DFT results

| formula | symmetry | case | functional | remark | result |
|---|---|---|---|---|---|
| MeCHO adsorbed on α-cristobalite SiO2(101) with 4.9 single silanols per nm² | - | coverage 0.61 per nm², reacted: C2H5O2 (with OH from the surface, on Si) | r²SCAN+rVV10 | this method missed its lab check; other products may be lower | adsorption energy with surface reaction, referenced to the gas-phase molecule (exothermic negative) -0.92 eV |
| H⁻ + Re channel in DEA to gaseous ReH | - | - | r²SCAN-D4//ωB97X-D3(BJ) | not checked against measurements | thermodynamic energy threshold E$_{thr}$ at 0 K 1.65 eV |
| amorphous indium gallium zinc oxide with an atomic ratio of In:Ga:Zn = 1:3:6 | - | H that isn't a hydroxyl's at interstitial H (charge 0; with a neutral H atom or a hole on O) | LAK on r²SCAN geometries | a learned potential made the glass; such forms are almost never the stable ones; some sites aren't minima in HSE06; most sites ionize in HSE06 | ¹H isotropic hyperfine coupling a$_{iso}$ averaged over 11 sites 733 MHz; minimum isotropic ¹H hyperfine coupling constant over 11 sites 293 MHz; isotropic part of the ¹H hyperfine tensor (highest value among 11 sites) 1140 MHz; 1σ scatter of the ¹H Fermi contact coupling over 11 sites 251 MHz |
| the reaction N2* → 2 N* on Mo(110) precovered with 5.3 CN per nm² | - | 1.12 nm² cell | r²SCAN+rVV10//rev-vdW-DF2 | the same calculation in rev-vdW-DF2 missed its lab check on clean surfaces' barriers; the layer rearranges into a higher form than its reference, and a lower one may exist; any barrier to entering the layer is left out | E$_a$,app (from the gas-phase reactant) -0.02 eV |
| alpha-Al2O3 | R-3c | interstitial C, net spin 0 μB at charge +4 and 1 μB at charge +3, in a metastable form at charge +4 | DD-r²SCAN + one-dimensional multiphonon theory with HSE06 coupling | the same atoms are lower as another defect; an unsure charge correction; the repulsion is overstated; such values missed their lab check badly, and real capture can be far faster | hole capture cross-section σ$_p$ at 300 K via direct multiphonon emission, defect charge q = +3 before capture 1.9e-23 cm² |
| the reaction Ru(CH2CHCH2)(CH2CHCH)(cod)* → Ru(CH2CHCH2)(cod)* + CH2CHCH* on Ru(0001) | - | cod: 1,5-cyclooctadiene | harmonic transition-state theory on optB88-vdW//rev-vdW-DF2 | the same calculation in rev-vdW-DF2 missed its lab check on barriers | log₁₀ of the forward rate constant k$_f$ (s⁻¹) at 200 °C 6.4; log₁₀ of the forward rate constant k$_f$ (s⁻¹) at 300 °C 7.7; log₁₀ of the forward rate constant k$_f$ (s⁻¹) at 400 °C 8.6; common logarithm of the rate constant of the back reaction in s⁻¹ per site, at 300 °C and unit coverages 6.5 |
| oxygen interstitial (O_i) in amorphous In-Ga oxide with In:Ga = 2:1 | - | at a site where it rests at charge 0 as a peroxide ion, with O bonded to In at 2.14 Å, In at 2.15 Å, and O bonded to In at 2.27 Å, In at 2.28 Å, In at 2.63 Å, Fermi level at the conduction band minimum, against ½O2 | HISS | a learned potential made the glass; not checked against measurements, and a related check on crystals missed; one site in one model; includes a lasting rearrangement of the glass | formation energy in charge state 0 0.30 eV |
| fluorinated monoclinic HfO2(-111), with 18.3 F per nm² | - | N atom (bonded to 2 C, and to Hf of the surface) of intact adsorbed pyridine, coverage 0.76 per nm² | r²SCAN ΔSCF on r²SCAN+rVV10 geometries | not checked against measurements; the surface is metastable, as it has a lower form; a bond of the surface opens | core-level N 1s binding-energy shift (relative to N bonded to 2 C in gaseous pyridine) 1.46 eV; initial-state part of the N 1s shift (relative to N bonded to 2 C in gaseous pyridine) 2.90 eV; final-state (screening) part of the N 1s shift (relative to N bonded to 2 C in gaseous pyridine) -1.44 eV |
| Si-N cleavage by F⁻(aq) + NH$_4$⁺(aq) in Si(NHSiH$_3$)$_3$-NH$_2$ (SiN cluster model) | - | microsolvated by 3 additional H2O, c(preassociated etchant) = 1 mol/L, associative path | LC-ωPBE-D3(BJ)/SMD//B3LYP-D4 | this method missed its lab check; ωB97M-V's Si-N barriers are far below those from measured etch rates | Gibbs energy of activation at 25 °C taken as the largest increase from the reactants or any preceding minimum 48.1 kJ/mol; log10 of the Eyring rate constant per bond (s⁻¹) at 25 °C and 1 M preassociated etchant 4.4 |
| amorphous InGaZnO4 of low density (4.75 g/cm³) | - | Ga atom (neighbours O at 1.84, 1.84, 1.84 and 1.88 Å; nearest metal In at 2.94 Å; 4.23 Å from the defect) at an O vacancy holding one H (charge 0; as H on metal; the missing O was bonded to 2 In and 1 Ga; nearest metals Ga at 1.8 Å, In at 2.2 Å, In at 2.4 Å, Ga at 3.3 Å and Zn at 3.3 Å) | LAK on r²SCAN geometries | not checked against measurements; a learned potential made the glass; it may ionize in a larger cell; the isotropic part lacks core polarization; this form is never the stable one in HSE06 | a$_{iso}$ for ⁶⁹Ga 220 MHz; ⁶⁹Ga principal hyperfine coupling (smallest in magnitude) 214 MHz; gallium-69 principal hyperfine parameter A of intermediate magnitude 215 MHz; ⁶⁹Ga hyperfine coupling A$_{zz}$ (largest-magnitude principal value) 232 MHz |
| process GeN(g) + e⁻ → Ge(g) + N⁺(g) + 2e⁻ | - | parent molecule: germanium mononitride | B2GP-PLYP-D3(BJ)//ωB97X-D3(BJ) | not checked against measurements; spin-contaminated; an atom's spin-orbit lowering may be too small | thermodynamic energy threshold E$_{thr}$ at 0 K 17.82 eV |
| gaseous V(SiH3)3 | - | name: tris(silyl)vanadium | ωB97X-D3(BJ) | - | E$_{ZPE}$ 1.988 eV |
| clean (111) surface of copper | - | reaction [C12H28NSi]* + HfCl4 → Cl* + [C12H28NSi]HfCl3* at a full inhibitor layer of (dimethylamino)dimethyl(octyl)silane (bound by SiMe2(nOct)(NMe2) → SiC12H28N* + ½ H2; 1.3 per nm²), in-plane cell area 1.48 nm² | r²SCAN+rVV10 | not checked against measurements | transition-state energy referenced to the reactants at infinite separation 0.69 eV; barrier height measured from the adsorbed state 1.13 eV; reaction energy to the adsorbed products, relative to the separated reactants 0.36 eV |
| ordered Hf$_{0.5}$Zr$_{0.5}$O$_2$ | No. 7 | V$_{\mathrm{O}}$–Y$_{\mathrm{Hf}}$ center, polar orthorhombic phase, Hf and Zr in alternate (001) planes, charge +1, on the O site with 2 Hf at 2.04 to 2.13 Å and 1 Zr at 2.17 Å, atom: Zr with 6 O at 2.01 to 2.18 Å, 2.4 Å from the defect | r2SCAN | - | ground-state Bader charge of Zr 2.62 e; change in Zr Bader charge relative to the perfect crystal -0.05 e |
| free-standing (111) slab of monoclinic (P21/c) ZrO$_2$ with 5 cation layers | - | double-sided H$_2$O adsorption, 3 per side per 49 Å² cell | PBEsol on r²SCAN+rVV10 geometries | not checked against measurements | formation energy relative to monoclinic P21/c bulk and gas-phase H$_2$O at 0 K -6.3 meV per cation |
| single Co adatom on unpassivated Ti-terminated TiN(111) | - | - | rev-vdW-DF2 | the same calculation in r2SCAN+rVV10 missed its lab check on metal adatoms; the program warned about an electronic state; functionals disagree on its spin | E$_{ad}$, free-atom reference (negative for exothermic adsorption) -4.767 eV |